DFT results

Formula, System, Functional, Remark, Result
"initially bare GaAs(110), after adsorbing 8.9 Br per nm²", "reaction 1/2 Br2(g) → Br(surface), 1.35 nm² cell", RPBE//r2SCAN+rVV10, "r2SCAN+rVV10 missed its lab check on metals; a rebuilt layer, which a real surface needn't reach", "mean ΔE_rxn from zero up to this coverage -1.11 eV; avg. reaction energy, initial coverage 5.9 nm⁻², final coverage as stated -0.92 eV"
"4H-SiC(000-1) with each top C singly capped by H, 3.1 H per nm² of which are replaced by Cl", "reaction H(surface) + 1/2 Cl2(g) → Cl(surface) + 1/2 H2(g), 0.98 nm² supercell", HSE06//r2SCAN+rVV10, r2SCAN+rVV10 missed its lab check on metals; on the hexagonally stacked one of this polytype's two terraces, mean ΔE_rxn from zero up to this coverage 0.00 eV
"fluorinated hexagonal La2O3(0001) with F in a reconstructed form, after substituting 2 F for each of 5.0 O per nm²", "reaction O(surface) + 2 HF(g) → 2 F(surface) + H2O(g), 1.20 nm² supercell", RPBE//r2SCAN+rVV10, not checked against measurements, "mean ΔE_rxn from zero up to this coverage -1.82 eV; avg. reaction energy, initial coverage 3.3 nm⁻², final coverage as stated -2.13 eV"
"diamond(100)-(2×1), with one H on each dimer atom, after replacing 11.9 H per nm² by Br", "reaction H(surface) + 1/2 Br2(g) → Br(surface) + 1/2 H2(g), 1.01 nm² supercell", RPBE//r2SCAN+rVV10, "r2SCAN+rVV10 missed its lab check on metals; a rebuilt layer, which a real surface needn't reach", mean ΔE_rxn from zero up to this coverage 1.41 eV
"Ir(100) surface carrying 27.2 adsorbed fluorine atoms per nm², with no termination before adsorption", "reaction 1/2 F2(g) → F(surface), 1.18 nm² supercell", rev-vdW-DF2//r2SCAN+rVV10, "r2SCAN+rVV10 missed its lab check; a rebuilt layer, which a real surface needn't reach", "mean ΔE_rxn from zero up to this coverage -2.05 eV; avg. reaction energy, initial coverage 20.4 nm⁻², final coverage as stated -1.60 eV"
"rearranged form of bare monoclinic ZrO2(001), after adsorbing 2.8 HF per nm²", "reaction HF(g) → HF(surface, split or whole), 1.07 nm² cell", rev-vdW-DF2//r2SCAN+rVV10, "not checked against measurements; a rebuilt layer, which a real surface needn't reach", "mean ΔE_rxn from zero up to this coverage -2.18 eV; avg. reaction energy, initial coverage 0.9 nm⁻², final coverage as stated -2.03 eV"
"Pd(111) surface carrying 5.1 adsorbed oxygen atoms per nm², with no termination before adsorption", "reaction O(g) → O(surface), 0.79 nm² supercell", rev-vdW-DF2//r2SCAN+rVV10, "r2SCAN+rVV10 missed its lab check; a rebuilt layer, which a real surface needn't reach; its electronic state is in doubt; r2SCAN+rVV10's magnetism here may be an artefact", mean ΔE_rxn from zero up to this coverage -4.37 eV
initially clean Si(100)-p(2×2) with buckled dimers after adsorption of 3.4 S atoms per nm², "reaction 1/2 S2(g) → S(surface), 1.18 nm² supercell", RPBE//r2SCAN+rVV10, "r2SCAN+rVV10 missed its lab check on metals; a rebuilt layer, which a real surface needn't reach", "mean ΔE_rxn from zero up to this coverage -1.97 eV; avg. reaction energy, initial coverage 1.7 nm⁻², final coverage as stated -1.90 eV"
"Au(100) surface carrying 5.9 adsorbed chlorine atoms per nm², with no termination before adsorption", "reaction 1/2 Cl2(g) → Cl(surface), 1.34 nm² supercell", rev-vdW-DF2//r2SCAN+rVV10, r2SCAN+rVV10 missed its lab check, "mean ΔE_rxn from zero up to this coverage -1.24 eV; avg. reaction energy, initial coverage 3.0 nm⁻², final coverage as stated -1.16 eV"
"Mo(211) surface carrying 1.0 adsorbed sulfur atoms per nm², with no termination before adsorption", "reaction 1/2 S2(g) → S(surface), 0.97 nm² supercell", r2SCAN+rVV10, this method missed its lab check; r2SCAN+rVV10's magnetism here may be an artefact, mean ΔE_rxn from zero up to this coverage -3.72 eV
"initially bare Ru(10-10), after adsorbing 8.7 N per nm²", "reaction NH3(g) → N(surface) + 3/2 H2(g), 0.92 nm² cell", r2SCAN+rVV10, this method missed its lab check; r2SCAN+rVV10's magnetism here may be an artefact, mean ΔE_rxn from zero up to this coverage 0.30 eV
"(100) face of cubic TaN carrying 10.4 adsorbed fluorine atoms per nm², with no adsorbates beforehand", "reaction 1/2 F2(g) → F(surface), 0.77 nm² supercell", r2SCAN+rVV10, not checked against measurements; r2SCAN+rVV10's magnetism here may be an artefact; the starting surface has a lower form, "mean ΔE_rxn from zero up to this coverage -4.71 eV; avg. reaction energy, initial coverage 7.8 nm⁻², final coverage as stated -4.52 eV"